First-principles data

We ran DFT-HSE06 on a N_{O}-Ag_{Zn} pair in wurtzite ZnO (space group P6₃mc) (charge -1, spin 1/2, about C3v symmetry, nucleus: Zn with 4 O at 1.97 to 2.01 Å, 2.96 Å from the atom with the most spin) (remark: the isotropic part lacks core polarization) and found that its ⁶⁷Zn isotropic hyperfine interaction A_iso is -2.42 MHz and its axial hyperfine parameter b(⁶⁷Zn) (where A∥ = a + 2b) is 0.31 MHz.